DFT results

compound & space group & case & theory & remark & ¹⁷O A$_{iso}$ [MHz] & axial component of the ¹⁷O hyperfine tensor, (A∥ − A$_{iso}$)/2 [MHz] & C$_{Q}$(¹⁷O) [MHz] & net unpaired spin inside the atomic Voronoi polyhedron [electrons] \\
\hline
HfO$_{2}$ & Pca2$_{1}$, No. 29 & substitutional La on the Hf site, charge +1, spin 1, about C1 symmetry, nucleus: O with 1 O at 2.08 Å and 4 Hf at 2.20 to 2.30 Å, 6.36 Å from the atom with the most spin & PBEsol on HSE06 geometries & a lower, rearranged state exists; the defect's images may have set the spin's place; the electron may be partly the host's own & -22.6 & -27.0 & -4.97 & 0.340 \\
α-Al2O3 & R-3c & Ca on Al's site next to N on O's site, charge -1, spin 1/2, about C1 symmetry, nucleus: O with 4 Al at 1.85 to 1.97 Å, 2.63 Å from the atom with the most spin & DD-PBE0 on HSE06 geometries & - & -11.6 & -4.01 & 2.23 & 0.022 \\